monoclinic InGa2AlP4 (Cm, no. 8) by r²SCAN => calculated bandgap energy 1.8 eV
trigonal Cd4Hg4S7Se (P3m1, no. 156) by HSE06 => calculated bandgap energy 1.0 eV
cubic RuAgZn2 (Fm-3m, no. 225) by r²SCAN => calculated bandgap energy 0.0 eV
rhombohedral CaAl2TiO6 (R-3, no. 148) by vdW-DF-C09 => calculated bandgap energy 3.3 eV
trigonal Ca2GdO3 (P-3m1, no. 164) by r²SCAN (remark: not the ground state) => calculated bandgap energy 0.0 eV
TiSi2C3 (Imm2) by HSE06 => calculated bandgap energy 1.8 eV
Sr2CdPSb (Cmc21) by TASK => calculated bandgap energy 1.4 eV
monoclinic BaSr3Mg2P4 (Cm, no. 8) by HSE06 => calculated bandgap energy 1.9 eV
tetragonal CaHf2Ir2 (I4/mmm, no. 139), on the lattice of CaNb2Ir2 by HSE06 => calculated bandgap energy 0.0 eV
rhombohedral ordered In0.2Ga0.8N (R3m, no. 160) by r²SCAN => calculated bandgap energy 1.0 eV [lab value: In0.2Ga0.8N (alloy, P63mc): band gap 2.4 eV (film, 298 K, n-type, corrected for Fermi energy using interpolated electron mass, resonant Raman scattering)]
rhombohedral MgCdSSe (R3m, no. 160) by N12-SX => calculated bandgap energy 2.5 eV
β-cristobalite SiO2 (I-42d, no. 122) by mTASK => calculated bandgap energy 9.6 eV [lab value: SiO2 (phase not stated): band gap 9.0 eV (indirect)]
tetragonal ordered CdSe0.5Te0.5 (P4/mmm, no. 123) by WC => calculated bandgap energy 0.0 eV
tetragonal WRu3 (I4/mmm, no. 139) by optB86b-vdW => calculated bandgap energy 0.0 eV
tetragonal Ga2Al4P3Bi3 (P-4m2, no. 115) by r²SCAN+D4 => calculated bandgap energy 0.2 eV
wurtzite-kesterite Ag2ZnSiS4, -3% uniaxial strain along [001], other dimensions held by PBEsol => calculated bandgap energy 1.8 eV [lab value: unstrained Ag2ZnSiS4 (Pc): optical gap 3.28 eV]
cubic TaRhRuCu (F-43m, no. 216) by WC => calculated bandgap energy 0.0 eV
triclinic W2SeSTe2 (P1, no. 1) by HSE06+D3(BJ) => calculated bandgap energy 1.2 eV
cubic HfPdAgGa (F-43m, no. 216) by LAK => calculated bandgap energy 0.0 eV
monoclinic SrInClBr2 (P2_1/m, no. 11) by HSE06 => calculated bandgap energy 3.7 eV
tetragonal AlBAs2 (P-4m2, no. 115), -3% biaxial strain in the (100) plane, other dimensions held by mBJ => calculated bandgap energy 0.8 eV
orthorhombic Pt3Cu (Cmmm, no. 65) by HSE06 => calculated bandgap energy 0.0 eV
rhombohedral ordered Mg0.8Zn0.2Se (R3m, no. 160) by MS-PBEl => calculated bandgap energy 2.4 eV
monoclinic Ag2In2SeS3 (C2, no. 5), +1.5% biaxial strain in the (001) plane by GLLB-SC => calculated bandgap energy 1.3 eV
Li2MgGeTe4 (I-4), +1% biaxial strain in the (001) plane by r²SCANh => calculated bandgap energy 1.9 eV
WMo3SSe7 (P3m1), at 1.5 GPa by GW (G₀W₀@r²SCAN) => calculated bandgap energy 1.0 eV
zinc-blende Sn0.5Si0.5 by r²SCAN => calculated bandgap energy 0.8 eV
Zr2TiC (P-6m2) by HSE06 => calculated bandgap energy 0.0 eV
rhombohedral Ga5P2As2Sb (R3m, no. 160) by r²SCAN+D4 (remark: doubtful: the gap is so narrow that the bands may be crossed or inverted) => calculated bandgap energy 0.1 eV
orthorhombic Ti2Ni2Si (Immm, no. 71) by r²SCAN => calculated bandgap energy 0.0 eV
rhombohedral AuInSe2 (R-3m, no. 166) by M06-SX => calculated bandgap energy 1.1 eV
tetragonal CaRh4P3 (P4/mmm, no. 123) by HSE06 => calculated bandgap energy 0.0 eV